compound; symmetry; case; functional; remark; result; experiment
TaTiC (tantalum titanium carbide); P3m1, no. 156; -; PET-OMat-S (machine-learned potential); -; lowest zone-center optical phonon frequency (negative if imaginary) 190.5 cm-1; -
CdCoO₂ (cadmium cobalt oxide); R3̄m, no. 166; -; GGA-PBEsol; -; "lattice constant a 3.063 Å; lattice parameter c 16.14 Å; theoretical density 7.726 g cm⁻³; average nearest-neighbor distance 2.173 Å; minimum distance from O to its nearest neighbors 2.119 Å; longest O bond length in the first coordination shell 2.333 Å"; -
In2GaAl2As5; R3m; -3% biaxial strain in the (11-20) plane; CHGNet 0.3.0 (machine-learned potential); -; average volume per atom 25.4 A^3/atom; -
paraelectric LiTaO₃; -; +2% uniaxial strain along [0001]; HSE06@PBE; doubtful: the step to a band edge, which was taken from another method's bands, may not hold here; calculated E_gap 5.12 eV; unstrained LiTaO3 (R3c): band gap = 4.7 eV
zinc-blende InSb; F-43m; -; GGA-PBEsol; -; "Vickers hardness (empirical model) 2.994 GPa; longitudinal sound velocity v_l (polycrystalline) 3.496 km s⁻¹; v_t (polycrystal) 1.871 km s⁻¹; Debye temperature (elastic) 190.8 K"; Knoop hardness = 2.2 GPa (sphalerite, 25 g load), longitudinal speed of sound = 3.59 km/s (293 K), transverse speed of sound = 1.91 km/s (293 K), Debye temperature = 203 K (referred to 0 K)
LiBSiO4; I-4; -; r²SCAN; -; static relative permittivity 5.9; -
Na₂InAlCl₆ (sodium indium aluminum chloride); P4/mmm, no. 123; -; GGA-PBEsol; -; average volume per atom 27.7 A^3/atom; -
ZrTiV4Si12; P2; -; MACE-MPA-0 (machine-learned potential); -; ΔH_f -0.47 eV atom⁻¹; -